Computed values

According to RPBE at r²SCAN's lattice, S incorporated on the C sublattice next to an interstitial H atom in 4H-carborundum in P63mc, no. 186 (4H, q = +1, Cs symmetry) has a bond length H-Si (the shortest at the defect) of 1.518 Å. At the HSE06 at r²SCAN's lattice level, interstitial H next to interstitial O in zinc-blende SiGe in F-43m (an ordered alloy, charge -1, Cs symmetry) shows a bond length H-Si (at the defect, 64-site cell, one k-point) of 1.607 Å and a bond length O-Si (at the defect, 64-site cell, one k-point) of 1.635 Å. According to PBEsol at r²SCAN's lattice, P incorporated on the Si sublattice next to an interstitial H atom in HfSiO4 (hafnium(IV) silicate) in I41/amd, no. 141 (C1-symmetric defect with net charge -2) (remark: the structure may be metastable in r2SCAN) has a bond length H-Si (the shortest at the defect) of 1.582 Å and a mean distance from P to 3 O neighbours (for the defect's P) of 1.593 Å. According to PBEsol at r²SCAN's lattice, Zr incorporated on the Si sublattice next to an interstitial H atom in quartz (silicon(IV) oxide) in P3221, no. 154 (C1-symmetric defect with net charge -1) has a bond length H-Si (at the defect, 72-site cell, one k-point) of 1.705 Å. According to RPBE, a substitutional Si atom next to an interstitial H atom in diamond-cubic germanium (experimental lattice constants, q = -1, C_3v point group) (remark: the cell may be too small) has a bond length H-Si (at the defect, 64-site cell, one k-point) of 1.571 Å. According to RPBE at r²SCAN's lattice, a substitutional Si atom next to an interstitial H atom in diamond (carbon) (charge state -1, C_3v symmetry) has a bond length H-Si (at the defect) of 1.403 Å. According to PBEsol at r²SCAN's lattice, Sn on Si's site next to interstitial H in diamond cubic Si in Fd-3m (charge -1, C3v symmetry) has a bond length H-Si (at the defect, 64-site cell, one k-point) of 1.657 Å. At the DFT-HSE06 level, Si on B's site next to interstitial H in h-BN in P63/mmc (at the measured lattice, charge 0, C3v symmetry) shows a bond length H-Si (at the defect) of 1.440 Å. According to DFT-r2SCAN, a vacant N site next to an interstitial H atom in beta-trisilicon tetranitride (Cs-symmetric defect, net charge -3) has a bond length H-Si (at the defect) of 1.564 Å and a net spin moment of 1 μB. At the PBEsol at r²SCAN's lattice level, Si incorporated on the Hf sublattice next to an interstitial H atom in HfZrO4 (hafnium zirconate) in Pc, no. 7 (polar o-phase, Hf/Zr on alternating (001) planes, q = -1, defect point group C1) shows a bond length H-Si (at the defect) of 1.424 Å. According to HSE06 at r²SCAN's lattice, a vacant N site next to an interstitial H atom in sinoite (disilicon dinitride oxide) (C1-symmetric defect with net charge -2) has a bond length H-Si (at the defect) of 1.571 Å.